## Ni7RhGe8 [P-1]
r2SCAN meta-GGA results
bulk modulus: 153 GPa

## In2BiSe [P4/mmm]
r2SCAN+rVV10 results
bulk modulus: 56 GPa

## La4N3F [Cmmm]
r2SCAN meta-GGA results
bulk modulus: 117 GPa

## YNiGa [Pnma]
r2SCAN+rVV10 results
bulk modulus: 102 GPa

## BZBP [Pmn21]
r2SCAN meta-GGA results
bulk modulus: 81 GPa

## PZT 25/75 [I4mm]
r2SCAN meta-GGA results
bulk modulus: 81 GPa

## InSb3Te6 [R-3m]
r2SCAN+rVV10 results
bulk modulus: 32 GPa

## HfZrN [P3m1]
r2SCAN meta-GGA results
bulk modulus: 166 GPa

## zinc triflate [R-3]
r2SCAN+rVV10 results
bulk modulus: 20 GPa

## Ag2MgSiS4 [Pc]
r2SCAN+rVV10 results
bulk modulus: 64 GPa

## BaSrSiS4 [P21/c]
r2SCAN meta-GGA results
bulk modulus: 40 GPa

## ScHf15Ti16Al16 [P-3m1]
r2SCAN meta-GGA results
bulk modulus: 111 GPa

## KNi2Ge2 [I4/mmm]
r2SCAN meta-GGA results
bulk modulus: 32 GPa

## KV3O8 [P21/m]
r2SCAN+rVV10 results
bulk modulus: 39 GPa

## V5Si4 [Pnma]
r2SCAN meta-GGA results
bulk modulus: 162 GPa

## HfTi5N5 [Cm]
r2SCAN meta-GGA results
bulk modulus: 241 GPa